InGaZnO$_{4}$ (space group R3m), uniaxial [0001] strain of -4.5%, laterally clamped / r²SCAN / theoretical band gap: 2.01 eV [experiment: unstrained InGaZnO4 (R-3m): band gap = 3.5 eV (single crystal)]
Pb2HfTiO6 (space group I4mm) / GGA-PBE / formation energy: -2.39 eV/atom
H2CoSeO5 (space group C2/c), -2% biaxial strain in the (001) plane / GGA-PBE / lattice constant a: 6.945 Å / lattice constant b: 8.003 Å / lattice constant c: 7.756 Å / density: 3.745 g/cm³ / mean distance to the nearest neighbour: 1.495 Å / shortest distance from H to its first shell of neighbours: 1.003 Å
y-Y$_{2}$Si$_{2}$O$_{7}$, [100] axis strained uniaxially by -2% / revPBE (remark: doubtful) / hole mass (harmonic mean over directions): 4.189 m_e
Li$_{4}$Y$_{3}$GaSe$_{8}$ (space group R3m) / GGA-PBEsol / theoretical smallest direct gap: 0.629 eV
ZrMo3S8 (space group P-6m2) / PBE+D3(BJ) / density of states within about 0.4 eV of the Fermi level: 0.128 states/eV per atom
InAl3P2As2 (space group Pm), +1.6% biaxial strain in the (001) plane / DFT-LDA / hole mass (harmonic mean over directions): 0.183 m_e
MgSb$_{2}$ (space group Amm2) / DFT-LDA / volume: 25.5 Å³/atom
KNa$_{5}$S$_{6}$ (space group Amm2) / LAK / theoretical smallest direct gap: 2.424 eV
In$_{2}$O$_{3}$ (space group C2/m) / r²SCAN / energy relative to the Ia-3 structure: 98.80 meV/atom
SbPbS$_{2}$ (space group P6$_{3}$/mmc) / PET-OMAD-S (machine-learned potential) (remark: without LO-TO splitting) / highest zone-center phonon: 321 cm-1
Pb2AlNbO6 (space group Pmm2), on the lattice of Pb2ScNbO6 / DFT-LDA / mean distance to the nearest neighbour: 2.015 Å / mean distance from the Al site to its 6 nearest neighbours: 2.030 Å